hydroxylated monoclinic HfO2(001), with 7.6 bridging OH per nm², after adding 7.6 HF per nm², one impact of a neutral 25 eV Ar atom, incident along the normal, on a line that passes 1.80 Å from H 0.1 Å above the top and 0.96 Å from F 0.9 Å below the top, slab at 0 K, depths below the host's highest atom, negative above it by r²SCAN molecular dynamics (remark: the total energy wasn't well conserved; one trajectory, not a mean) -> gain in potential energy (at 1.2 fs) -0.05 eV, gain in potential energy (at 7.1 fs) 0.06 eV, gain in potential energy (at 13 fs) 0.99 eV, gain in potential energy (at 19 fs) 5.28 eV, gain in potential energy (at 22.8 fs) 9.13 eV, gain in potential energy (at 27.1 fs) 9.36 eV